Computed values

| Crystal | Method | Remark | Result | measured |
|---|---|---|---|---|
| cubic gallium arsenide (100)/cubic zinc selenide (100) heterostructure, lattice match 2 | hybrid DFT (HSE06) | this method missed its lab check | ΔE_c (GaAs relative to ZnSe) -0.43 eV | the interface of ZnSe with GaAs: conduction band offset = 0.26 eV (in size, (001) face, ZnSe on GaAs(001), Zn-rich interface, photoemission) |
| cubic cadmium selenide (100)/cubic indium phosphide (100) heterostructure, lattice match 2 | r²SCAN+rVV10 with HSE06 band edges | this method missed its lab check | ΔE_c (CdSe relative to InP) -0.11 eV | - |
| cubic indium phosphide (100)/cubic gallium arsenide (100) heterostructure, lattice match 2 | r²SCAN+rVV10 | this method missed its lab check | ΔE_c (InP relative to GaAs) -0.23 eV | the interface of InP with GaAs: conduction band offset = 0.43 eV (in size) |
| cubic cadmium selenide (110)/chalcopyrite copper aluminum ditelluride (110) heterostructure | hybrid DFT (HSE06) | this method missed its lab check | ΔE_c (CdSe relative to CuAlTe2) -1.76 eV | - |
| tetragonal copper gallium diselenide (110)/cubic gallium arsenide (110) heterostructure | hybrid DFT (HSE06) | this method missed its lab check | ΔE_c (CuGaSe2 relative to GaAs) -0.22 eV | - |
| cubic indium arsenide (110)/cubic gallium antimonide (110) heterostructure | r²SCAN+rVV10 with dielectric-dependent hybrid r²SCAN band edges | this method missed its lab check | ΔE_c (InAs relative to GaSb) -0.86 eV | the interface of GaSb with InAs: conduction band offset = 0.88 eV (in size) |
| F-43m ZnTe(100) on F-43m CdSe(100), fit 3 | hybrid DFT (HSE06) | this method missed its lab check | ΔE_c (ZnTe relative to CdSe) 1.55 eV | the interface of ZnTe with CdSe (zincblende): conduction band offset = 1.22 eV (in size, film, type II alignment, x-ray photoelectron spectroscopy) |
| cubic gallium arsenide (100)/cubic aluminum arsenide (100) heterostructure, lattice match 2 | r²SCAN+rVV10 with HSE06 band edges | this method missed its lab check | ΔE_c (GaAs relative to AlAs) -0.06 eV | the interface of GaAs with AlAs: conduction band offset = 0.29 eV (AlAs's edge is the higher, 300 K) |
| tetragonal copper gallium diselenide (110)/tetragonal copper indium sulfide (110) heterostructure | r²SCAN+rVV10 | this method missed its lab check | ΔE_c (CuGaSe2 relative to CuInS2) 0.38 eV | - |
| F-43m CdS(110) on F-43m BeTe(110) | r²SCAN+rVV10 | this method missed its lab check | ΔE_c (CdS relative to BeTe) -1.83 eV | - |
| cubic cadmium sulfide (100)/cubic indium phosphide (100) heterostructure, lattice match 2 | hybrid DFT (HSE06) | this method missed its lab check | ΔE_c (CdS relative to InP) 0.09 eV | the interface of CdS with InP: conduction band offset = 0.56 eV (in size, p-InP on N-CdS, C-V intercept) |
| cubic germanium(110)/cubic indium phosphide (110) heterostructure | r²SCAN+rVV10 with HSE06 band edges | this method missed its lab check | ΔE_c (Ge relative to InP) 0.17 eV | the interface of Ge with InP: conduction band offset = 0.04 eV (Ge's edge is the higher, (110) face, amorphous Ge on InP(110), photoemission) |